the gas-phase dissociative electron attachment e⁻ + Se(SMe)2 → Se(SMe) + SMe⁻
functional: ωB97M-V//ωB97X-D3(BJ)
remark: not checked against measurements
thermochemical reaction threshold ΔE(0 K): 0.30 eV